DFT results

| Formula | Symmetry | System | Method | Remark | Result |
|---|---|---|---|---|---|
| vanadium cadmium oxide V4CdO10 | Amm2 | under uniaxial strain of +0.75% in the [001] direction | r2SCAN meta-GGA | - | cell volume per atom 15 Å³ per atom |
| CuHS | Aem2 | - | r2SCAN+D3(BJ) | - | hole effective mass (harmonic mean over directions) 0.583 m0 |
| LuScSi2 | Amm2 | - | PET-OMat-S (machine-learned potential) | - | bulk elastic modulus 99 GPa |
| cesium chromium oxide CsCrO2 | Fd-3m | - | DFT (PBEsol) | without LO-TO splitting | top zone-centre optical mode 651 cm-1 |
| 1T-SiTe2 | P-3m1 | +2.4% uniaxial strain along [1-100], other dimensions held | rVV10 | - | calculated Eg 0.0 eV |
| Pt2CuZn intermetallic | Pmmm | - | DFT (PBEsol) | - | polycrystalline P-wave velocity 4.404 km s⁻¹; transverse elastic wave velocity in the polycrystal 2.096 km s⁻¹; elastic-constant Debye temperature TD 294.0 K |
| In4BP5 | R3m | - | optB88-vdW | doubtful: it includes the strain energy of another functional's geometry | ΔEf 0.0 eV atom⁻¹ |
| Mn2FePtNi8 intermetallic | Cm | -1.6% biaxial strain parallel to (100) | HISS | - | calculated Eg 0.0 eV |
| C9H11NO3 | P1 | - | HSE06+D3 | doubtful | hole effective mass (harmonic mean over directions) 6.601 m0 |
| MnCoLi2 intermetallic | P4/mmm | - | r2SCAN meta-GGA | doubtful | mL (most magnetic element) 0.006 μB |
| HfPd2Cu intermetallic | I4/mmm | - | WC | - | near-Fermi-level density of states (DOS, window half-width ≈ 0.2 eV) 0.373 states/eV per atom; Fermi velocity averaged over the Fermi surface 5.410 10⁵ m/s |
| NbNi5 intermetallic | F-43m | at a pressure of 3 GPa | TM | - | near-Fermi-level density of states (DOS, window half-width ≈ 0.2 eV) 0.728 states/eV per atom |